Simulation summary

crystal; space group; theory; result
CuTaO₃; R-3c; r2SCAN+U with the gap of HSE06, with independent particles; "extinction coefficient k of the film at 193 nm 0.97; film RI at 193 nm 2.57"
TaFeB3; Cmcm; r2SCAN, with independent particles; "extinction coefficient k of the film at 193 nm 2.03; film RI at 193 nm 2.19; thickness for OD 3 at 193 nm 51 nm"
wolframite-type MgWO₄; -; r2SCAN+U with the gap of HSE06, with independent particles; "extinction coefficient k of the film at 193 nm 1.35; film RI at 193 nm 2.47"
SnWS₂; P6₃/mmc; r2SCAN+rVV10, with independent particles; "extinction coefficient k of the film at 193 nm 2.34; film RI at 193 nm 1.89; thickness for OD 3 at 193 nm 45 nm"
Zn₅Sn₃VN₉; P2₁; r2SCAN with the gap of HSE06, with independent particles; "extinction coefficient k of the film at 193 nm 1.39; film RI at 193 nm 2.25"
Ge₄SiO₄TeSe₅; C222₁; r2SCAN with the gap of HSE06, with independent particles; "extinction coefficient k of the film at 193 nm 1.17; film RI at 193 nm 2.24"
Li₃PSe₄; Pmn2₁; r2SCAN+rVV10 with the gap of HSE06, with independent particles; "extinction coefficient k of the film at 193 nm 0.90; film RI at 193 nm 2.02"
SrTa2N4; Pnma; r2SCAN with the gap of HSE06, with independent particles; "extinction coefficient k of the film at 193 nm 1.45; film RI at 193 nm 2.11"
TaWRe₂; Fm-3m; r2SCAN, with independent particles; "extinction coefficient k of the film at 193 nm 3.48; film RI at 193 nm 1.87; thickness for OD 3 at 193 nm 30 nm"
Cd2Te3I2Br2; P-3m1; r2SCAN+D4 with the gap of HSE06, with independent particles; "extinction coefficient k of the film at 193 nm 1.32; film RI at 193 nm 2.04"
ZnTa₂O₆; P4₂/mnm; r2SCAN with the gap of HSE06, with independent particles; "extinction coefficient k of the film at 193 nm 1.47; film RI at 193 nm 2.66"
Li₂SnSe₂Cl₂; P-3m1; r2SCAN with the gap of HSE06, with independent particles; "extinction coefficient k of the film at 193 nm 1.54; film RI at 193 nm 1.89"
BaZnOTe; R3m; r2SCAN with the gap of HSE06, with independent particles; "extinction coefficient k of the film at 193 nm 1.88; film RI at 193 nm 2.55"
Mo₃O₄; P6₃/m; r2SCAN, with independent particles; "extinction coefficient k of the film at 193 nm 0.65; film RI at 193 nm 2.31"
BaCa4Ge2N6; C2/m; r2SCAN with the gap of HSE06, with independent particles; "extinction coefficient k of the film at 193 nm 1.25; film RI at 193 nm 2.29"
CuAl2-type Ta₂Ni; -; r2SCAN, with independent particles; "extinction coefficient k of the film at 193 nm 2.45; film RI at 193 nm 1.68; thickness for OD 3 at 193 nm 44 nm"
MnOsAl₃; P4/mmm; r2SCAN, with independent particles; "extinction coefficient k of the film at 193 nm 2.50; film RI at 193 nm 2.19; thickness for OD 3 at 193 nm 42 nm"
CsBiO2; C2/c; r2SCAN+rVV10 with the gap of HSE06, with independent particles; "extinction coefficient k of the film at 193 nm 1.05; film RI at 193 nm 2.09"
Hf2ZrN2; R3m; r2SCAN, with independent particles; "extinction coefficient k of the film at 193 nm 1.77; film RI at 193 nm 2.38"
PtS; P4₂/mmc; r2SCAN with the gap of HSE06, with independent particles; "extinction coefficient k of the film at 193 nm 1.33; film RI at 193 nm 2.06"
HfGeS₃; Pnma; r2SCAN with the gap of HSE06, with independent particles; "extinction coefficient k of the film at 193 nm 1.78; film RI at 193 nm 2.47"
Sc₁₂Ni₆Ge; Im-3; r2SCAN, with independent particles; "extinction coefficient k of the film at 193 nm 1.77; film RI at 193 nm 0.97"
MgAu₂O₃; P6₃22; r2SCAN with the gap of HSE06, with independent particles; "extinction coefficient k of the film at 193 nm 1.84; film RI at 193 nm 1.56"
Mn₇Co; Im-3m; r2SCAN, with independent particles; "extinction coefficient k of the film at 193 nm 1.74; film RI at 193 nm 1.05; thickness for OD 3 at 193 nm 65 nm"
Bi₂MgO₄; P4₂/mbc; r2SCAN+rVV10 with the gap of HSE06, with independent particles; "extinction coefficient k of the film at 193 nm 1.35; film RI at 193 nm 2.21"
Ac₂HPO₂; Cm; r2SCAN+D4 with the gap of HSE06, with independent particles; "extinction coefficient k of the film at 193 nm 1.26; film RI at 193 nm 2.88"
GeSeS; P2₁/c; r2SCAN with the gap of HSE06, with independent particles; "extinction coefficient k of the film at 193 nm 1.67; film RI at 193 nm 2.50"
Ca₂La₃Nb₃O₁₄; P1; r2SCAN with the gap of HSE06, with independent particles; "extinction coefficient k of the film at 193 nm 1.17; film RI at 193 nm 2.33"
CaC2-type BaO₂; -; r2SCAN with the gap of HSE06, with independent particles; "extinction coefficient k of the film at 193 nm 0.05; film RI at 193 nm 2.12"
CaDyTiTaO₄N₂; Pc; r2SCAN with the gap of HSE06, with independent particles; "extinction coefficient k of the film at 193 nm 1.17; film RI at 193 nm 2.27"
SrGa₂O₄; P2₁/c; r2SCAN with the gap of HSE06, with independent particles; "extinction coefficient k of the film at 193 nm 0.27; film RI at 193 nm 2.00"
YBiO3; Pnma; r2SCAN with the gap of HSE06, with independent particles; "extinction coefficient k of the film at 193 nm 1.38; film RI at 193 nm 2.74"